| Formula | Symmetry | Method | Remark | Enthalpy of mixing ΔH_mix from the P-3m1 end members Y3PdAg2 and Y3NiAg2 [meV per atom] |
|---|---|---|---|---|
| monoclinic Y6NiPdAg4 | C2/m | WC | doubtful: it includes the strain energy of another functional's geometry | -0.950 |